Calculated properties

At the r²SCAN+U shifted to the HSE06 gap level, BaFe(PO4)F2 (P2_1/c) shows a refractive index extrapolated to infinite wavelength of 1.73, a high-frequency dielectric constant of 3.00, a refractive index at a wavelength of 589 nm of 1.77, a birefringence Δn at long wavelengths of 0.085, a birefringence at a wavelength of 589 nm of 0.105 and an Abbe number (ν_d) of 28.
At the r²SCAN shifted to the HSE06 gap level, lutetium bismuth oxide (Lu3BiO3) (C2/m) shows a refractive index extrapolated to infinite wavelength of 3.09, a high-frequency dielectric constant of 9.55, a refractive index at a wavelength of 589 nm of 2.98, a birefringence Δn at long wavelengths of 0.894, a birefringence at a wavelength of 589 nm of 0.733 and a direct-transition absorption onset at α = 1 × 10⁴ cm⁻¹ of 0.96 eV.